First-principles data

Formula & Case & Method & Remark & Energy relative to AbC AcA stacking [meV per unit cell] & van der Waals gap (distance between facing atomic planes) [angstrom] & Electrostatic potential offset between vacuum plateaus (top minus bottom) [mV] \\
\hline
antiparallel bilayer of H-WTe2 on HfS2 with its upper layer shifted 5/6 of the cell's long diagonal from AbC CbC stacking & sites lettered from the bottom, anions in capitals, strained to a common lattice, AbC AcA is at 1/3 & r2SCAN+rVV10 & not checked against measurements; rough, as the gap is nearly or fully closed & 55.71 & 3.648 & 278.6 \\
an antiparallel bilayer of H-WTe2 on SnS2 with its upper layer shifted 1/6 of the cell's long diagonal from AbC CbC stacking & sites lettered from the bottom, anions in capitals, strained to a common lattice, AbC AcA is at 1/3 & r2SCAN+rVV10 & not checked against measurements; rough, as the gap is nearly or fully closed & 56.26 & 3.686 & 173.1 \\